HSE06 predicts that AlPbO3 in P-31m (-1% uniaxial strain along [11-20]) has a volume per atom of 14.6 Å³ per atom.
r²SCAN predicts that LiInGe2O6 in R3 has a reciprocal of the direction-averaged inverse hole effective mass of 2.151 mₑ.
HSE06 gives W4Se5STe2 in Cm a calculated energy band gap of 1.15 eV.
r²SCAN predicts that Mg2Zn4S3Te3 in P3m1 has an enthalpy of formation of -0.89 eV per atom.